Simulation summary

At the r2SCAN+U level, Co2 O5 Sr3 (C2/m, no. 12) shows a calculated direct band gap of 2.52 eV.

At the HSE06 level, F4 Fe1 (P2<sub>1</sub>/c, no. 14) shows a calculated direct band gap of 3.69 eV and a mass per unit volume of 3.00 g/cc.

According to HSEsol, delafossite AgTaN<sub>2</sub> has a calculated direct band gap of 2.00 eV, a mass per unit volume of 10.02 g/cc and a ΔE vs. competing phases of 249 meV per atom.

According to PBE, Cs1 O2 Sc1 (Cmce, no. 64) has a calculated direct band gap of 3.43 eV.

At the BEEF-vdW level, Ba1 Br6 Li2 Sr1 (Pm, no. 6) shows a calculated direct band gap of 4.50 eV.

According to r2SCAN+rVV10, F1 Mn1 O1 (P2<sub>1</sub>/m, no. 11) has a calculated direct band gap of 1.47 eV.

According to HSE06, Ag1 Se1 Tl1 (P4/nmm, no. 129) has a calculated direct band gap of 1.31 eV.

At the HSE06 level, Cs1 K1 Te3 (Cmc2<sub>1</sub>, no. 36) shows a calculated direct band gap of 1.07 eV.

According to HSE06, sulvanite-type Cu3TaSe4 (P-43m) has a calculated direct band gap of 3.01 eV.

According to r2SCAN+U, Fe1 In2 Mn1 O6 (Pc, no. 7) has a calculated direct band gap of 0.98 eV.

According to HSE06, Cl4 In1 Tl3 (R3m, no. 160) has a calculated direct band gap of 1.92 eV.

According to r2SCAN+U, Y5Mo2O12 (C2/m) has a calculated direct band gap of 1.03 eV.